- methyl-terminated amorphous SiO2 with residual OH (2.8 Si-CH3 and 1.4 OH per nm²), a model of SiOCH, trimethoxy(phenyl)silane adsorbed, 1.45 nm² periodic slab, gas held at 10 Pa: transition-state theory on HSE06-D3(BJ)//r²SCAN+rVV10 (remark: not checked against measurements; one patch of a glass that a learned potential made; the slab may have a lower form) log10 of the equilibrium fractional coverage by the intact molecule, ignoring reactions (250 °C) -4.1